Mo(110)/a-Al$_2$O$_3$/Mo(110) stack with 6.2 extra O atoms per nm², Al atom (bonded to 5 O at 1.81 to 1.94 Å; bonded to the added O; 2.6 Å into the amorphous Al2O3 from the electrode's outer plane) at interstitial O (1.1 Å outside the electrode's outer plane) in a stack; LAK ΔSCF on r2SCAN geometries (remark: atoms' shifts narrowly missed their lab check; one small model of the interface; the stack has a lower, rebuilt form; the oxide's binding energies are probably too high); core-level Al 2p binding energy (from the Fermi level, calibrated to one measured line): 75.16 eV